First-principles data

At the rev-vdW-DF2 level, BaCa₂F₆ (space group P-3m1) shows a theoretical band gap of 6.53 eV.
At the GGA-PBE level, cubic BaTiO3 (space group Pm-3m) (+2% biaxial strain in the (001) plane) shows a theoretical band gap of 1.58 eV. In experiments on unstrained BaTiO3 (Pm-3m), the band gap is 3.41 eV (thermal gap from high-temperature equilibrium conductivity (above 600 C), conductivity minimum vs PO2).
According to r²SCAN, SnGe₅Se₆ (space group Pm) has a theoretical band gap of 0.19 eV.
According to DFT-LDA, strontium dichloride (space group P4₂/mnm) has a theoretical band gap of 4.87 eV. Experiment gives SrCl2 (Fm-3m) a band gap of 7.5 eV.
At the r²SCAN level, Ga₂Al₂BP₅ (space group R3m) (uniaxially strained by -4.5% along [11-20]) shows a theoretical band gap of 0.76 eV.
At the r²SCAN level, FeIrPtNi (space group P2/m) (remark: not the ground state) shows a theoretical band gap of 0.00 eV.
According to HSE06@PBE, BaCaZr2O6 (space group I-42m) has a theoretical band gap of 5.58 eV.
At the rSCAN level, TiTaRuAl (space group P4mm) shows a theoretical band gap of 0.00 eV.
According to PBE0@PBE, ZrTe₂O₈ (space group P-3m1) has a theoretical band gap of 5.22 eV.
At the HSE level, LiMn₂InTe₄ (space group I-42m) shows a theoretical band gap of 2.30 eV.
At the revPBE level, InAlO₃ (space group Cc) (+3% strain along the [010] axis, no transverse cell relaxation) shows a theoretical band gap of 2.22 eV.
According to B3LYP, Al2NP (space group P3m1) has a theoretical band gap of 0.93 eV.
At the vdW-DF-cx level, Mn₃Ru₃Ge₂ (space group Amm2) (in the Mn₃Co₃Ge₂ lattice) shows a theoretical band gap of 0.00 eV.
According to GW (G0W0 from PBEsol), Al₃GaAs₄ (space group P-43m) (under biaxial strain of -2.25% in the (111) plane, other dimensions fixed) has a theoretical band gap of 1.69 eV. Experiment gives unstrained Ga0.25Al0.75As (alloy, F-43m) a band gap of 2.0 eV (300 K, indirect, Schottky barrier photoresponse).
According to DFT-LDA, Sr₂TiVO₆ (space group P4/mmm) has a theoretical band gap of 0.00 eV.
According to DFT-LDA, Sn₂S₃Se (space group P3m1) (under 1.5 GPa pressure) has a theoretical band gap of 0.43 eV.